Computed values

- CdS2O7 (P21/c): r2SCAN meta-GGA high-frequency dielectric constant ε_∞ (r2SCAN) 2.51
- Sr3Ga2P4 (Pnnm): r2SCAN meta-GGA high-frequency dielectric constant ε_∞ (r2SCAN) 8.47
- Na3ZnO(PO4) (Pna21): r2SCAN meta-GGA high-frequency dielectric constant ε_∞ (r2SCAN) 2.50
- SrCO3 (R32): r2SCAN meta-GGA high-frequency dielectric constant ε_∞ (r2SCAN) 2.50